Computed values

Task: estimate the r²SCAN+rVV10 result for In2S3 (indium sulphide) [C2/m].
Answer: E_form -0.64 eV atom⁻¹
In the lab, In2S3 (I41/amd) shows a formation enthalpy of -85 kcal/mol (298 K).

Q: What does DFT-r2SCAN give for double perovskite Sr2CaTeO6?
A: The E_form is -2.62 eV atom⁻¹.

Task: estimate the DFT-r2SCAN result for LiV2O4 [Fd-3m].
Answer: E_form -2.61 eV atom⁻¹

Q: What does r²SCAN+rVV10 give for Tl7Ag36Te22 [Fm-3m]?
A: The E_form is -0.14 eV atom⁻¹.